Compound & Space group & Case & Theory & HSE06 band gap of the underlying bands, including spin–orbit coupling [eV] \\
\hline
Na2AuP & Cmcm & temperature: 600, bands: hse06, carriers: electrons, doping: 19 & r2SCAN's bands fitted to HSE06's (with spin-orbit coupling) & 0.67 \\